First-principles data

With LDA, we obtain for bismuth sodium titanate in P4mm ((001)-plane biaxial strain: +0.5%) (remark: doubtful) a harmonic mean of the directional hole effective masses of 1.556 mₑ.

Calculations on HfMg4O8Sn in P2/m with PBEsol (remark: doubtful) yield a harmonic mean of the directional hole effective masses of 1.412 mₑ.

With LDA, we obtain for rutile hafnia ((001)-plane biaxial strain: -0.8%) a harmonic mean of the directional hole effective masses of 1.851 mₑ, an E_strained − E_unstrained of 2.267 meV atom⁻¹ and an average in-plane stress (tensile positive) of -3.235 GPa.

With r²SCAN, we obtain for cubic CsSnBr3 in Pm-3m (+1% biaxial strain in the (110) plane, other dimensions held) a harmonic mean of the directional hole effective masses of 0.075 mₑ, an E_strained − E_unstrained of 1.018 meV atom⁻¹ and an average in-plane stress (tensile positive) of 0.479 GPa.

With PBEsol, we obtain for Cd5S5SeZn in P3m1 a harmonic mean of the directional hole effective masses of 0.356 mₑ.

Calculations on disilicon dinitride oxide in Cmc21 (under uniaxial strain of +2% in the [001] direction, other dimensions fixed) with MS2 yield a harmonic mean of the directional hole effective masses of 2.233 mₑ.

With PBE, we obtain for BiPSe4 in Cm (remark: doubtful: the gap is so narrow that the bands may be inverted) a harmonic mean of the directional hole effective masses of 0.774 mₑ.

Calculations on sodium yttrium fluoride in R-3m with PBEsol (remark: doubtful) yield a harmonic mean of the directional hole effective masses of 2.135 mₑ.